orthorhombic MgAgSb (magnesium silver antimonide) (space group Pnma, no. 62) by DFT (r2SCAN) → interband ε2 (0.5 eV) 1.6, interband ε2 (0.75 eV) 2.6, interband ε2 (1 eV) 4.3, interband ε2 (1.25 eV) 5.4, interband ε2 (1.5 eV) 7.7, interband ε2 (2 eV) 23
cubic In4Ir4Sr3 (space group I-43m, no. 217) by DFT (r2SCAN) → interband ε2 (0.5 eV) 62, interband ε2 (0.75 eV) 38, interband ε2 (1 eV) 27, interband ε2 (1.25 eV) 18, interband ε2 (1.5 eV) 15, interband ε2 (2 eV) 15
cubic CaCuPtY (space group F-43m, no. 216) by DFT (r2SCAN) → interband ε2 (0.5 eV) 75, interband ε2 (0.75 eV) 21, interband ε2 (1 eV) 10, interband ε2 (1.25 eV) 7.3, interband ε2 (1.5 eV) 6.7, interband ε2 (2 eV) 7.7
Li3Mg3In2 (space group R3m) by DFT (r2SCAN) → interband ε2 (0.5 eV) 43, interband ε2 (0.75 eV) 11, interband ε2 (1 eV) 4.8, interband ε2 (1.25 eV) 3.9, interband ε2 (1.5 eV) 5.5, interband ε2 (2 eV) 42
orthorhombic Ba3Cu2In9 (space group Immm, no. 71) by DFT (r2SCAN) → interband ε2 (3 eV) 12, interband ε2 (5 eV) 4.4
Cu2MgAlS4 (space group I-42m) by DFT (r2SCAN) → interband ε2 (0.5 eV) 12, interband ε2 (0.75 eV) 5.7, interband ε2 (1 eV) 1.3, interband ε2 (1.25 eV) 0.54, interband ε2 (1.5 eV) 0.52, interband ε2 (2 eV) 1.2
tetragonal AlCrZn2 (space group P4/mmm, no. 123) by DFT (r2SCAN) → interband ε2 (0.5 eV) 42, interband ε2 (0.75 eV) 42, interband ε2 (1 eV) 30, interband ε2 (1.25 eV) 27, interband ε2 (1.5 eV) 25, interband ε2 (2 eV) 21
orthorhombic BiIn2Sn4 (space group Cmmm, no. 65) by DFT (r2SCAN) → interband ε2 (0.5 eV) 151, interband ε2 (0.75 eV) 108, interband ε2 (1 eV) 94, interband ε2 (1.25 eV) 60, interband ε2 (1.5 eV) 45, interband ε2 (2 eV) 20
rhombohedral Ag2Al5 (space group R-3m, no. 166) by DFT (r2SCAN) → interband ε2 (0.5 eV) 177, interband ε2 (0.75 eV) 123, interband ε2 (1 eV) 71, interband ε2 (1.25 eV) 42, interband ε2 (1.5 eV) 31, interband ε2 (2 eV) 24
GaAl4 (space group R-3m) by DFT (r2SCAN) → interband ε2 (0.5 eV) 228, interband ε2 (0.75 eV) 80, interband ε2 (1 eV) 35, interband ε2 (1.25 eV) 22, interband ε2 (1.5 eV) 34, interband ε2 (2 eV) 26
cubic OsSe2 (osmium diselenide) (space group Pa-3, no. 205) by DFT (r2SCAN) → interband ε2 (0.5 eV) 0.85, interband ε2 (0.75 eV) 0.71, interband ε2 (1 eV) 0.76, interband ε2 (1.25 eV) 0.81, interband ε2 (1.5 eV) 1.5, interband ε2 (2 eV) 7.6
monoclinic MgSn (space group C2/m, no. 12) by DFT (r2SCAN) → interband ε2 (3 eV) 15, interband ε2 (5 eV) 2.8
cubic Lu6Zn23 (space group Fm-3m, no. 225) by DFT (r2SCAN) → interband ε2 (3 eV) 17, interband ε2 (5 eV) 5.7
tetragonal Co2IrZr5 (space group I4/mcm, no. 140) by DFT (r2SCAN) → interband ε2 (3 eV) 18, interband ε2 (5 eV) 10
hexagonal Al3AuPt2Zr3 (space group P-62m, no. 189) by DFT (r2SCAN) → interband ε2 (3 eV) 14, interband ε2 (5 eV) 10
monoclinic CN2Ti8 (space group C2/m, no. 12) by DFT (r2SCAN) → interband ε2 (3 eV) 12, interband ε2 (5 eV) 8.4
Sc2Ti2N3 (space group C2/m) by DFT (r2SCAN) → interband ε2 (3 eV) 7.9, interband ε2 (5 eV) 5.8
CsOsIrP2 (space group I-4m2) by DFT (r2SCAN) → interband ε2 (0.5 eV) 2.9, interband ε2 (0.75 eV) 1.4, interband ε2 (1 eV) 3.2, interband ε2 (1.25 eV) 4.4, interband ε2 (1.5 eV) 5.0, interband ε2 (2 eV) 9.5
cubic CrGaMnNb (space group F-43m, no. 216) by DFT (r2SCAN) → interband ε2 (3 eV) 28, interband ε2 (5 eV) 11
Sr2Ni3PdSn4 (space group P-4m2) by DFT (r2SCAN) → interband ε2 (0.5 eV) 87, interband ε2 (0.75 eV) 52, interband ε2 (1 eV) 29, interband ε2 (1.25 eV) 20, interband ε2 (1.5 eV) 16, interband ε2 (2 eV) 9.5
tetragonal In2ScSr (space group P4/mmm, no. 123) by DFT (r2SCAN) → interband ε2 (0.5 eV) 44, interband ε2 (0.75 eV) 33, interband ε2 (1 eV) 22, interband ε2 (1.25 eV) 19, interband ε2 (1.5 eV) 20, interband ε2 (2 eV) 21
Mg3HfZr12 (space group P4/mmm) by DFT (r2SCAN) → interband ε2 (0.5 eV) 87, interband ε2 (0.75 eV) 76, interband ε2 (1 eV) 55, interband ε2 (1.25 eV) 42, interband ε2 (1.5 eV) 30, interband ε2 (2 eV) 21
tetragonal Ga7GeNi2Y2 (space group I4mm, no. 107) by DFT (r2SCAN) → interband ε2 (3 eV) 18, interband ε2 (5 eV) 7.7
hexagonal AuN2Ti3 (space group P63/mmc, no. 194) by DFT (r2SCAN) → interband ε2 (3 eV) 8.4, interband ε2 (5 eV) 8.5